When the tetragonal intermetallic TiPt$_{8}$ (100) surface in I4/mmm (t$_{film}$ = 12.4 Å) is calculated with r2SCAN, the average nearest-neighbour interatomic distance is 2.699 Å, the slab thickness between the outermost nuclei is 10.98 Å and the minimum interatomic distance is 2.658 Å. We ran SevenNet-0 (machine-learned potential) on a neutral Bi antisite on the Te site (Bi$_\text{Te}$) in tetragonal lanthanum bismuth telluride La$_{2}$BiTe in I4$_{1}$/amd (32-atom cell, μ$_{i}$ = μ$_{i}$(pure element)) and found that its formation energy is 1.14 eV. We ran HSE06 on Mo substituting for Ti in L12 TiAl3 in Pm-3m (1 in 8) and found that its electronic density of states near the Fermi level (within about 0.4 eV) is 0.465 states/eV per atom. We ran HSE06 on a neutral O vacancy (Vac$_\text{O}$) (next to 1 Hf and 2 V) in orthorhombic vanadium hafnium titanium oxide V$_{4}$HfTiO$_{10}$ in Amm2 (48-atom cell, μ$_{i}$ = μ$_{i}$(pure element)) (remark: doubtful: two programs disagree under PBEsol) and found that its formation energy is 6.28 eV. We ran r2SCAN on Sn2Ge3Se2Te3 in R3m and found that its formation enthalpy is -0.16 eV/atom. We ran PET-MAD-S 1.6 (machine-learned potential) on AgAu3Hg4SeS3 in P1 and found that its transverse elastic wave velocity in the polycrystal is 0.774 km/s and its θ$_{D}$ from elastic constants is 89.03 K. We ran WC on Mg3CdB8 in P6/mmm (remark: doubtful: it includes the strain energy of another functional's geometry) and found that its mixing energy relative to MgB$_{2}$ and CdB$_{2}$ in the P6/mmm structure is -1.521 meV/atom. We ran LDA+SOC on tetragonal intermetallic Fe$_{3}$Al$_{4}$ in I4/mmm and found that its electronic density of states near the Fermi level (within about 0.2 eV) is 0.436 states/eV per atom, its max. atomic spin moment m$_{s}$ is 1.617 μ_B and its highest atom-resolved orbital moment m$_{L}$ in absolute value is 0.036 μ_B.